First-principles data

formula, symmetry, method, E_f [eV/atom]
NaLiAu2F8, C2/m, r2SCAN, -1.9
Ag2YGaSe4, I-4, WC, -0.7
Fe6AlGe, P4/mmm, r2SCAN, -0.1
luzonite-type In3GaAs4, P-43m, PET-MAD-S 1.6 (machine-learned potential), -0.4